First-principles data

With PBEsol, we obtain for [1-210](20-25) STGB of hcp Ti (remark: not checked against measurements; may depend on the cell's size) an ideal work of separation of 3.82 J/m2.